{"compound": "Si(nPr)Cl3 adsorbed on bare β-Mo2N(001)", "system": "0.69 intact molecules per nm²", "method": "r²SCAN+rVV10", "remark": "the surface is metastable, as it has a lower form; at best metastable, as a reacted form is lower in r2SCAN+rVV10; a bond of the surface opens", "minimum Cl-Mo distance between adsorbate Cl and surface Mo [Å]": 2.50, "minimum Si-N distance between adsorbate Si and surface N [Å]": 1.73, "largest-magnitude change in Si-Cl bond length on adsorption (signed) [Å]": 0.359, "largest-magnitude change in Si-C bond length on adsorption (signed) [Å]": 0.026}
{"compound": "TaCl5 adsorbed on Mo(110), with half a layer of O in threefold hollows (2×1)", "system": "coverage 0.89 per nm², intact", "method": "r²SCAN+rVV10", "remark": "at best metastable, as a reacted form is lower in r2SCAN+rVV10", "minimum Cl-Mo distance between adsorbate Cl and surface Mo [Å]": 2.60, "minimum Ta-O distance between adsorbate Ta and surface O [Å]": 1.96, "largest-magnitude change in Ta-Cl bond length on adsorption (signed) [Å]": 0.402}
{"compound": "CH3Cl surface species on a Mo5Si3(110) slab with silicon termination", "method": "rev-vdW-DF2", "nearest surface Mo distance from adsorbate Cl [Å]": 2.57, "maximum C-H bond length within the adsorbate [Å]": 1.10, "internal C-Cl bond length of the adsorbate [Å]": 1.85}
{"compound": "SiBrCl2* on tetragonal MoSi2(110) (Mo/Si termination)", "method": "rev-vdW-DF2", "nearest surface Mo distance from adsorbate Cl [Å]": 2.64, "nearest surface Mo distance from adsorbate Si [Å]": 2.49, "nearest-neighbor distance from adsorbate Si to surface Si [Å]": 2.74, "nearest surface Mo distance from adsorbate Br [Å]": 2.76, "maximum Cl-Si bond length within the adsorbate [Å]": 2.34, "internal Si-Br bond length of the adsorbate [Å]": 2.59}